Simulation summary

| Crystal | Symmetry | System | Method | Distance from Pt to its nearest atom (in the bulk, charge 0) [Å] | Löwdin charge of Pt (in the bulk, charge 0) [e] | Relaxation volume (in the bulk, charge 0) [Å³] |
|---|---|---|---|---|---|---|
| Si | Fd3̄m | Pt interstitial at the perfect 60° dislocation, Burgers vector 1/2⟨110⟩, line along ⟨110⟩, glide plane (111), core structure: glide set, with a 5/7 ring and its core atoms paired along the line, one defect per 15.4 Å of line | DFT-r2SCAN | 2.40 | 0.32 | 14.0 |